Computed values

Crystal & System & Theory & Remark & Result \\
\hline
amorphous InGaZnO4 quenched at 3 K/ps & In atom (neighbours O at 2.06, 2.15, 2.17, 2.18, 2.42 and 2.50 Å; nearest metal In at 3.11 Å; 3.95 Å from the defect) at an O vacancy (charge +1; the missing O was bonded to 2 In, 1 Ga and 1 Zn; nearest metals Ga at 1.5 Å, Zn at 2.0 Å, In at 2.1 Å, In at 2.6 Å and Zn at 3.3 Å) & LAK on r2SCAN geometries & not checked against measurements; a learned potential made the glass; the isotropic part lacks core polarization; this form is never the stable one in HSE06 & isotropic ¹¹⁵In HFCC 84.0 MHz; ¹¹⁵In hyperfine interaction along the principal axis of weakest coupling 80.0 MHz; A_mid(¹¹⁵In) (hyperfine principal value of intermediate magnitude) 81.0 MHz; A_max(¹¹⁵In) (hyperfine principal value of largest magnitude) 92.0 MHz \\
α-cristobalite SiO2 (101) with silanol number αOH = 4.9 nm⁻² (single silanols) & N atom (in C6H18HfN3; bonded to 2 H and Hf; accepting an H bond from O) of the adsorbed product of the step O-Hf(NEtMe)3* + NH3 → O-Hf(NH2)(NEtMe)2* + HNEtMe (earlier: Hf(NEtMe)4 binds at O-H and loses NEtMe as HNEtMe), surface coverage 0.61 nm⁻² & HSE06 ΔSCF on r2SCAN+rVV10 geometries & its lab check passed, but had no case like this; the product may have lower forms & N 1s core-electron binding energy (CEBE) from the adsorbate-free substrate's vacuum level on a scale anchored to one measured line 403.47 eV \\